{"formula": "orthorhombic Ge₆Pd₄Sc₅", "sg": "Immm", "xc": "r²SCAN", "mean interband ε2 from 800 to 2500 nm": 23}
{"formula": "monoclinic RuS₄Ti₂", "sg": "C2/m", "xc": "r²SCAN", "mean interband ε2 from 800 to 2500 nm": 28}
{"formula": "rhombohedral Mg₂Rh₃Zr₂", "sg": "R3̄m", "xc": "r²SCAN", "mean interband ε2 from 800 to 2500 nm": 33}
{"formula": "hexagonal AsBiC₂Sc₄", "sg": "P6̄m2", "xc": "r²SCAN", "mean interband ε2 from 800 to 2500 nm": 11}
{"formula": "HfCu3", "sg": "Pmmn", "xc": "r²SCAN", "mean interband ε2 from 800 to 2500 nm": 31}
{"formula": "tetragonal Al₄LaRhSi₂", "sg": "P4/mmm", "xc": "r²SCAN", "mean interband ε2 from 800 to 2500 nm": 29}
{"formula": "tetragonal SbTa₃", "sg": "P4/mmm", "xc": "r²SCAN", "mean interband ε2 from 800 to 2500 nm": 34}
{"formula": "tetragonal AgGa₂Ni₂", "sg": "P4/mbm", "xc": "r²SCAN", "mean interband ε2 from 800 to 2500 nm": 22}
{"formula": "monoclinic GeSc₆Se₂Te₃", "sg": "C2/m", "xc": "r²SCAN", "mean interband ε2 from 800 to 2500 nm": 9.8}
{"formula": "hexagonal LuPtSn", "sg": "P6̄2m", "xc": "r²SCAN", "mean interband ε2 from 800 to 2500 nm": 17}
{"formula": "tetragonal Au₃Pd₄Sn", "sg": "I4/mmm", "xc": "r²SCAN", "mean interband ε2 from 800 to 2500 nm": 33}
{"formula": "tetragonal In₃MgSr", "sg": "I4̄m2", "xc": "r²SCAN", "mean interband ε2 from 800 to 2500 nm": 22}